Simulation summary

Task: estimate the PW91 result for 3R-MoSSe (R3m) (remark: doubtful: it includes the strain energy of another functional's geometry).
Answer: E_f -0.76 eV atom⁻¹

Task: estimate the r²SCAN result for Bi1 Sb1 V3 (R-3m).
Answer: average volume per atom 18.3 Å³ per atom

Task: estimate the r²SCAN+D3(BJ) result for S1 Se1 Sn1 (P3m1).
Answer: direction-averaged hole mass mh (harmonic mean) 0.737 m_e

Q: What does MACE-MPA-0+D3(BJ) (machine-learned potential) give for Zr2PbSiO8 (I-4m2)?
A: The E_f is -2.66 eV atom⁻¹.